Calculated properties

Task: estimate the the study of adsorption in HSE06 (starting from r²SCAN+rVV10's structures) result for the (001) surface of Rb2VSe3 in Cmcm.
Answer: hybrid-DFT (HSE06) adsorption energy for *H 0.32 eV

Q: What does the study of adsorption in HSE06 (starting from r²SCAN's structures) give for a (101̄0)-oriented surface of MoZn₃N₄ in P6₃mc?
A: The hybrid-DFT (HSE06) adsorption energy for *H is 0.07 eV.

Task: estimate the the study of adsorption in HSE06 (starting from r²SCAN's structures) result for a (100)-oriented surface of Al₁₈Zn₇Mo₉MgGe in P1.
Answer: hybrid-DFT (HSE06) adsorption energy for *H -0.80 eV, hybrid-DFT (HSE06) adsorption energy for *N -1.65 eV and hydrogen adsorption energy minus nitrogen adsorption energy with the HSE06 hybrid functional 0.85 eV

Task: estimate the the study of adsorption in HSE06 (starting from r²SCAN's structures) result for a (0001)-oriented surface of Ni₂CoSi₆ in P3̄m1.
Answer: hybrid-DFT (HSE06) adsorption energy for *H 0.11 eV, hybrid-DFT (HSE06) adsorption energy for *S -0.57 eV and hydrogen adsorption energy minus sulfur adsorption energy with the HSE06 hybrid functional 0.67 eV

Task: estimate the the study of adsorption in HSE06 (starting from r²SCAN's structures) result for a (001)-oriented surface of β′-molybdenum trioxide in P2₁/c.
Answer: hybrid-DFT (HSE06) adsorption energy for *H -0.75 eV

Q: What does the study of adsorption in HSE06 (starting from r²SCAN's structures) give for a (110)-oriented surface of TiO₂ (titanium dioxide) in C2/m?
A: The hybrid-DFT (HSE06) adsorption energy for *H is -0.01 eV.

Q: What does the study of adsorption in HSE06 (starting from r²SCAN's structures) give for the (110) surface of NaBiSiO5 in P-1?
A: The hybrid-DFT (HSE06) adsorption energy for *H is -2.89 eV.

Task: estimate the the study of adsorption in HSE06 (starting from r²SCAN's structures) result for the (0001) surface of YAu3Zn2 in P63/mmc.
Answer: hybrid-DFT (HSE06) adsorption energy for *H 0.27 eV, energy of adsorption of CO from the Heyd–Scuseria–Ernzerhof (HSE06) functional -0.41 eV and HSE06-calculated ΔE_H* − ΔE_CO* 0.67 eV

Q: What does the study of adsorption in HSE06 (starting from r²SCAN's structures) give for a (0001)-oriented surface of MnBaO₂ in P3₁21?
A: The hybrid-DFT (HSE06) adsorption energy for *H is -0.91 eV.

Q: What does the study of adsorption in HSE06 (starting from r²SCAN's structures) give for a (0001)-oriented surface of In₃Hf₄C₂ in P6̄m2?
A: The hybrid-DFT (HSE06) adsorption energy for *H is 0.36 eV.

Q: What does the study of adsorption in HSE06 (starting from r²SCAN's structures) give for a (010)-oriented surface of AlGaMo in Cmcm?
A: The hybrid-DFT (HSE06) adsorption energy for *H is -0.29 eV.

Task: estimate the the study of adsorption in HSE06 (starting from r²SCAN's structures) result for a (201)-oriented surface of Ni₃O₄ in Cmmm.
Answer: hybrid-DFT (HSE06) adsorption energy for *H -2.16 eV

Task: estimate the the study of adsorption in HSE06 (starting from r²SCAN's structures) result for a (010)-oriented surface of Ga₄As₂O₉ in Pbam.
Answer: hybrid-DFT (HSE06) adsorption energy for *H 1.38 eV

Q: What does the study of adsorption in HSE06 (starting from r²SCAN's structures) give for a (112̄0)-oriented surface of Al₂Cu₃Ca in P6/mmm?
A: The hybrid-DFT (HSE06) adsorption energy for *H is -0.64 eV, the hybrid-DFT (HSE06) adsorption energy for *N is -0.86 eV and the hydrogen adsorption energy minus nitrogen adsorption energy with the HSE06 hybrid functional is 0.21 eV.

Task: estimate the the study of adsorption in HSE06 (starting from r²SCAN's structures) result for a (112)-oriented surface of VYO₃ in Pnma (slab: large).
Answer: hybrid-DFT (HSE06) adsorption energy for *H -0.20 eV

Q: What does the study of adsorption in HSE06 (starting from r²SCAN's structures) give for a (001)-oriented surface of Ti₃C₂N in Immm?
A: The hybrid-DFT (HSE06) adsorption energy for *H is -0.13 eV, the hybrid-DFT (HSE06) adsorption energy for *Cl is -0.70 eV and the hydrogen adsorption energy minus chlorine adsorption energy with the HSE06 hybrid functional is 0.57 eV.